PET-MAD-S 1.6 (machine-learned potential) predicts that cubic Lu<sub>4</sub>Ge<sub>3</sub> (space group #220) (under 1.5 GPa) has an atomic volume of 21.7 Å^3/atom.
DFT-r2SCAN gives tetragonal TiAuAg (space group #107) an atomic volume of 16.9 Å^3/atom.